Al2Ti3 (R-3m) / r²SCAN / lowest optical phonon at the zone centre (negative if imaginary) 187.3 cm⁻¹
δ-gallium(II) selenide (P6_3mc), uniaxial strain ∥ [1-100]: -1% / rVV10 / lowest optical phonon at the zone centre (negative if imaginary) 12.05 cm⁻¹
Cd3PBr2Cl (Pm) / r²SCAN / lowest optical phonon at the zone centre (negative if imaginary) 24.54 cm⁻¹ / mean electronic relative permittivity 4.198 / long-wavelength refractive index (mean over directions) 2.049
wurtzite beryllia (P6_3mc), +2.25% [1-100]/[11-20] shear strain / r²SCAN+D3(BJ)-ATM / lowest optical phonon at the zone centre (negative if imaginary) 337.3 cm⁻¹ / mean electronic relative permittivity 2.947 / long-wavelength refractive index (mean over directions) 1.717; vs measured: unstrained BeO (hexagonal, P63mc): refractive index 1.719 (293 K); unstrained BeO (wurtzite, P63mc): electronic permittivity 3
TiWZrN2 (Cc) / GGA-PBEsol / lowest optical phonon at the zone centre (negative if imaginary) 134.7 cm⁻¹
InScY2O (P4/mmm) / GGA-PBEsol / lowest optical phonon at the zone centre (negative if imaginary) 110.8 cm⁻¹
PtLaAs (I4_1md), under biaxial strain of -1.5% in the (110) plane / HSE / lowest optical phonon at the zone centre (negative if imaginary) 37.60 cm⁻¹
AlGaSc3N5 (R3m) / GGA-PBEsol / lowest optical phonon at the zone centre (negative if imaginary) 60.36 cm⁻¹
PbGe7 (R3) / GGA-PBEsol / lowest optical phonon at the zone centre (negative if imaginary) 34.96 cm⁻¹
MgPt6Ag (Fm-3m) / HSE / lowest optical phonon at the zone centre (negative if imaginary) 92.53 cm⁻¹
RhCoNb10 (C2/m), under biaxial strain of -1.5% in the (100) plane / PET-OMat-S (machine-learned potential) / lowest optical phonon at the zone centre (negative if imaginary) 62.12 cm⁻¹
Sr3La4O9 (R32) / MACE-MPA-0 (machine-learned potential) / lowest optical phonon at the zone centre (negative if imaginary) -55.63 cm⁻¹
SnInP (F-43m) / PBEsol+D3(BJ) (remark: doubtful) / lowest optical phonon at the zone centre (negative if imaginary) 25.47 cm⁻¹
GaBiO2S (P4mm) / vdW-DF2 / lowest optical phonon at the zone centre (negative if imaginary) 97.32 cm⁻¹
Ag2SrBaP2 (P-3m1) / HSE / lowest optical phonon at the zone centre (negative if imaginary) 75.24 cm⁻¹
β1-trinickel silicide / HSE03 / lowest optical phonon at the zone centre (negative if imaginary) 205.8 cm⁻¹
ordered Mg0.5Zn0.5Se (R-3m), under biaxial strain of -2% in the (0001) plane / GGA-PBEsol / lowest optical phonon at the zone centre (negative if imaginary) 70.85 cm⁻¹
In3Na3SeS5 (P31m), pressure: 2 GPa / PET-OMAD-S (machine-learned potential) / lowest optical phonon at the zone centre (negative if imaginary) 83.12 cm⁻¹
IrNi3Ta2 (R-3m) / HSE / lowest optical phonon at the zone centre (negative if imaginary) 18.07 cm⁻¹
HgPb2SSe2 (Imm2) / DFT-LDA / lowest optical phonon at the zone centre (negative if imaginary) 15.48 cm⁻¹
NaInSnF6 (P312), -0.5% biaxial strain in the (0001) plane / GGA-PBEsol / lowest optical phonon at the zone centre (negative if imaginary) 51.16 cm⁻¹
Cd5Hg3S8 (P3m1), -3% biaxial strain in the (0001) plane, other dimensions held / r²SCAN / lowest optical phonon at the zone centre (negative if imaginary) 12.70 cm⁻¹
Th3Te3H3IBr2 (Cm), on the lattice of Th3Se3H3IBr2 / HSE06+D3(BJ) / lowest optical phonon at the zone centre (negative if imaginary) 56.15 cm⁻¹
Ag4NiCa (P-6m2) / GGA-PBEsol / lowest optical phonon at the zone centre (negative if imaginary) 39.55 cm⁻¹
TaPd2 (Cmcm), +1.6% biaxial strain in the (001) plane, other dimensions held / GGA-PBEsol / lowest optical phonon at the zone centre (negative if imaginary) 39.27 cm⁻¹
Ti6O (P-31m), uniaxial strain ∥ [0001]: +1.2% / GFN1-xTB (tight binding) / lowest optical phonon at the zone centre (negative if imaginary) 155.6 cm⁻¹
GaLu2 (I4/mmm) / MACE-MPA-0 (machine-learned potential) / lowest optical phonon at the zone centre (negative if imaginary) 68.04 cm⁻¹
NaGaO2 (I-42d) / DFT-LDA / lowest optical phonon at the zone centre (negative if imaginary) 144.7 cm⁻¹
Bi3Pb2Zn2As (C2) / r²SCAN / lowest optical phonon at the zone centre (negative if imaginary) 28.24 cm⁻¹
barium aluminum niobate (Fm-3m), +2.4% strain along [111], no Poisson relaxation / GGA-PBEsol / lowest optical phonon at the zone centre (negative if imaginary) 122.0 cm⁻¹ / mean electronic relative permittivity 4.942 / long-wavelength refractive index (mean over directions) 2.223 / birefringence (extraordinary less ordinary index) 0.009
Sr2Sb2O7 (Imma), -2.4% biaxial strain in the (001) plane, other dimensions held / r²SCAN / lowest optical phonon at the zone centre (negative if imaginary) 63.91 cm⁻¹ / mean electronic relative permittivity 3.622 / long-wavelength refractive index (mean over directions) 1.903
wurtzite aluminium phosphide (P6_3mc) / GGA-PBEsol / lowest optical phonon at the zone centre (negative if imaginary) 99.09 cm⁻¹ / mean lattice thermal conductivity at 300 K 75.70 W/(m K) / lattice thermal conductivity across the c axis at 300 K 76.25 W/(m K) / lattice thermal conductivity along the c axis at 300 K 74.59 W/(m K) / mean lattice thermal conductivity at 300 K with a single isotope of each element 75.70 W/(m K); vs measured: AlP (cubic, F-43m): thermal conductivity 92 W/(m K); AlP (zincblende, F-43m): thermal conductivity 90 W/(m K) (298 K)